CH3O adsorbed on Ir(111) precovered with 3.1 acac per nm² (1.61 nm² cell, acac: acetylacetonate) was studied in rev-vdW-DF2 (remark: the layer has a lower arrangement that the search missed; the search may have missed a lower arrangement of the layer), where its smallest bond length between O of the adsorbate and Ir of the surface equals 2.04 angstrom, its longest C-H bond length in the adsorbate equals 1.12 angstrom and its C–O bond length in the adsorbate equals 1.38 angstrom.